Calculated properties

Ir(111) with one fcc-bound O atom per four top-layer Ir atoms (2×2 periodicity), surface Ir atom (bonded to H and 9 Ir; 1.2 Å below the adsorbate-free surface's top heavy atom) beside intact adsorbed SiH2Cl2, coverage = 0.98/nm2
functional: RPBE ΔSCF on r2SCAN+rVV10 geometries
remark: its lab check passed, but had no case like this; at best metastable, as a reacted form is lower
Ir 4f7/2 binding energy (referenced to the Fermi level, calibrated to one measured line): 60.34 eV
EB(Ir 4f7/2) − EB(substrate Ir 4f7/2): -0.47 eV